Computed values

rhombohedral CaGa₂SnO₆ (space group R3̄, No. 148) by r2SCAN+D3(BJ)-ATM => mean electronic relative permittivity 3.333, long-wavelength refractive index (mean over directions) 1.826, birefringence (extraordinary less ordinary index) -0.186
tetragonal Ca₂Pt₃AlGe₄ (space group P4̄m2, No. 115), neutral point defect Caᵢ, 30-atom cell, from the pure elements by MACE-MPA-0 (machine-learned potential) => defect formation energy 2.21 eV
tetragonal TaTi₂O₆ (space group P4₂/mnm, No. 136) by BLYP => density of states within about 0.4 eV of the Fermi level 0.440 states/eV per atom, spin polarisation near the Fermi level 47.48 %, largest spin moment on one atom 0.411 μB
trigonal Pb₂SnSTe₂ (space group P3m1, No. 156), point defect Cu_Pb (next to 6 Te), 1 in 8 by HSE06 => theoretical widest gap near the Fermi level 0.813 eV, theoretical gap between filled and empty levels 0.000 eV
tetragonal SnGe₃Si₆ (space group I4̄m2, No. 119), point defect In_Si (next to 2 Ge and 2 Si), 1 in 30 by PBEsol (remark: doubtful) => substitution energy 0.70 eV
orthorhombic V₁₂SnGe₃ (space group Pmmm, No. 47), point defect As_Ge (site 2 of 2), 1 in 6 by r²SCAN => substitution energy -0.59 eV
orthorhombic NbIr (space group Pmma, No. 51) by r²SCAN => energy of formation -0.59 eV per atom
(100) orthorhombic BaSrAu₄ surface (space group Immm, No. 71), 4.7 Å film by r²SCAN (remark: doubtful) => density of states within about 0.2 eV of the Fermi level 0.296 states/eV per atom
orthorhombic MgSn₂O₃ (space group Pmmn, No. 59), neutral point defect V_Sn, 24-atom cell, from the pure elements by rev-vdW-DF2 (remark: doubtful: it includes the strain energy of another functional's geometry) => defect formation energy 2.40 eV
ZrCoSi (space group Pnma), Ga substituting for Si, 1 in 8 by PBEsol => substitution energy 1.14 eV
Ta5Co (space group Cmmm) by PET-OMat-S (machine-learned potential) (remark: without LO-TO splitting) => top optical phonon 188 cm⁻¹
Hf2ZrNbS8 (space group Pm), neutral S vacancy (site 1 of 8), 24-atom cell by rVV10 => density of states within about 0.4 eV of the Fermi level 0.387 states/eV per atom